PBEsol gives a neutral Pd vacancy (V_Pd) in AgPdCa4 in P4/mmm, No. 123 (24-atom supercell, referenced to the pure elements) an E_f of 1.9 eV.
PET-OMat-S (machine-learned potential) gives neutral H in an interstitial position (H_i) in Ti2Ge in P4/nmm, No. 129 (Ti-rich environment, 24 atoms per supercell) an E_f of -0.7 eV.
vdW-DF predicts that neutral Y on the Au site (Y_Au) (next to 6 Au and 8 Y) in InAu5Y4 in P4/mmm, No. 123 (40-atom supercell, referenced to the pure elements) (remark: doubtful: it includes the strain energy of another functional's geometry) has an E_f of 3.1 eV.
r2SCAN+SOC predicts that a neutral Y vacancy (V_Y) (14-fold site) in AuRh3Y4 in P4/mmm, No. 123 (32-atom supercell, referenced to the pure elements) (remark: doubtful: it includes the strain energy of another functional's geometry) has an E_f of 3.2 eV.
SCAN gives a neutral Co self-interstitial (Co_i) in PdCoO3 in R-3, No. 148 (40-atom supercell, referenced to the pure elements) (remark: doubtful: it includes the strain energy of another functional's geometry) an E_f of 0.8 eV.
PBEsol+D3 predicts that a neutral Mg-on-Al antisite in NaMg2AlS4 in I-42m (64-atom cell, from the pure elements) (remark: doubtful: it includes the strain energy of another functional's geometry) has an E_f of 2.0 eV.
r2SCAN+SOC gives a neutral Ga vacancy (V_Ga) (next to 2 Fe and 9 Ga) in Ga12FeMn in Amm2, No. 38 (28-atom supercell, referenced to the pure elements) an E_f of 0.2 eV.
PBEsol predicts that a neutral Ga vacancy (site 3 of 5) in Ga5As2Sb3 in Cm (30-atom cell, from the pure elements) (remark: doubtful) has an E_f of 2.3 eV.